compound, symmetry, theory, DMC correction to the cohesive energy [eV/atom]
AlVO4-type aluminium orthophosphate, -, "diffusion Monte Carlo on cohesion (with LDA's fixed nodes, against r²SCAN)", 0.03
BaSc2O4, C2/c, "diffusion Monte Carlo on cohesion (with LDA's fixed nodes, against r²SCAN)", -0.12
rock-salt magnesium monoxide, -, "diffusion Monte Carlo on cohesion (with LDA's fixed nodes, against r²SCAN)", -0.09
bridgmanite (magnesium metasilicate), -, "diffusion Monte Carlo on cohesion (with LDA's fixed nodes, against r²SCAN)", -0.01
augelite Al2PO7H3, -, "diffusion Monte Carlo on cohesion (with LDA's fixed nodes, against r²SCAN)", 0.02
B6O, R-3m, "diffusion Monte Carlo on cohesion (with LDA's fixed nodes, against r²SCAN)", -0.19
β-zirconium nitride bromide, -, "diffusion Monte Carlo on cohesion (with LDA's fixed nodes, against r²SCAN+rVV10)", -0.04
Ba3SrSb2O9, P-1, "diffusion Monte Carlo on cohesion (with LDA's fixed nodes, against r²SCAN)", 0.02
chalcopyrite-type NaPN2, -, "diffusion Monte Carlo on cohesion (with LDA's fixed nodes, against r²SCAN)", 0.01
O-form phosphoric anhydride, -, "diffusion Monte Carlo on cohesion (with LDA's fixed nodes, against r²SCAN)", 0.00
SrB4O6F2, P-1, "diffusion Monte Carlo on cohesion (with LDA's fixed nodes, against r²SCAN)", -0.06
orthorhombic Ca2OI2, Ibam, "diffusion Monte Carlo on cohesion (with LDA's fixed nodes, against r²SCAN+rVV10)", -0.28
orthorhombic ordered CaSe0.8S0.2, Immm, "diffusion Monte Carlo on cohesion (with LDA's fixed nodes, against r²SCAN)", -0.14
orthorhombic SOF9P, Pnma, "diffusion Monte Carlo on cohesion (with LDA's fixed nodes, against r²SCAN+rVV10)", -0.13
alpha-calcium difluoride, -, "diffusion Monte Carlo on cohesion (with LDA's fixed nodes, against r²SCAN+rVV10)", -0.17
forsterite (dimagnesium silicate), Pnma, "diffusion Monte Carlo on cohesion (with LDA's fixed nodes, against r²SCAN)", -0.01
RbBSe3, P21/c, "diffusion Monte Carlo on cohesion (with LDA's fixed nodes, against r²SCAN)", 0.04
triclinic ScRbHBP2O9, P-1, "diffusion Monte Carlo on cohesion (with LDA's fixed nodes, against r²SCAN)", -0.03
diamond cubic Si, Fd-3m, "diffusion Monte Carlo on cohesion (with LDA's fixed nodes, against r²SCAN)", -0.04
Ca2Mg(CO3)3, P31c, "diffusion Monte Carlo on cohesion (with LDA's fixed nodes, against r²SCAN)", -0.10
tetragonal BeCaSi2As4, I-4, "diffusion Monte Carlo on cohesion (with LDA's fixed nodes, against r²SCAN)", -0.13
hexagonal Sc2O2Se, P6_3/mmc, "diffusion Monte Carlo on cohesion (with LDA's fixed nodes, against r²SCAN)", -0.14
rhombohedral SrNaBr3, R-3, "diffusion Monte Carlo on cohesion (with LDA's fixed nodes, against r²SCAN+rVV10)", -0.04
monoclinic yttrium sesquioxide, -, "diffusion Monte Carlo on cohesion (with LDA's fixed nodes, against r²SCAN)", 0.10